Computed values

Compound & System & Method & Remark & Result \\
\hline
vacuum-separated ZrO2 (-111) slab containing 6 cation layers and constructed from the monoclinic structure (space group P21/c) & p(2×1), clean surfaces, 2 substitutional La at Zr sites with 1 O vacancy per 89 Å² cell, dopants in the middle of the film & r2SCAN+rVV10 & not checked against measurements & La dissolution energy from hexagonal-phase La2O3, with monoclinic ZrO2 as by-product 1.037 eV per La; magnitude of the change in the vacuum-level step ΔE_vac due to doping 0.33 eV \\
free-standing GeO2 in the rutile structure (P42/mnm, (110) slab, thickness = 6 cation layers) & 2×1 cell, bare, 2 La_Ge + 1 V_O per 36 Å² cell, dopants in the second cation layer & r2SCAN on r2SCAN+rVV10 geometries & not checked against measurements & solution energy (taking up hexagonal La2O3 and giving off rutile GeO2) 0.496 eV per La; Δ(E_vac,near − E_vac,far) on doping (faces near to and far from the dopants) -1.60 eV \\
vacuum-separated HfO2 (001) slab containing 6 cation layers and constructed from the monoclinic structure (space group P21/c) & 2×1 cell, bare, 1 La on Hf sites and 1 F on O sites per 53 Å² cell, dopants in the outermost cation layer & PBEsol on r2SCAN+rVV10 geometries & not checked against measurements & ΔE_sol for host + hexagonal La2O3 + HF → La-doped host + monoclinic HfO2 + H2O -2.709 eV per La; Δ(E_vac,near − E_vac,far) on doping (faces near to and far from the dopants) -1.00 eV \\
free-standing TiO2 in the rutile structure (P42/mnm, (110) slab, thickness = 6 cation layers) & 1 La_Ti and 1 H_i in a bare 2×1 cell of 38 Å², dopants in the first subsurface cation layer & r2SCAN+rVV10 & not checked against measurements & solution energy (taking up hexagonal La2O3 and H2O and giving off rutile TiO2) 0.840 eV per La; Δ(E_vac,near − E_vac,far) on doping (faces near to and far from the dopants) 0.47 eV \\
unsupported 6-cation-layer Hf0.5Zr0.5O2 (101) slab cleaved from the tetragonal P42/nmc phase & indexed on a 3.6 × 3.6 × 5.2 Å cell, Hf and Zr in alternate planes, 1×2 cell, bare, doped with 2 La for Hf and 1 O vacancy per 90 Å² cell, dopants in the middle layers & PBEsol on r2SCAN+rVV10 geometries & not checked against measurements; the doped film is only metastable & La dissolution energy from hexagonal-phase La2O3, with monoclinic HfO2 as by-product 0.038 eV per La \\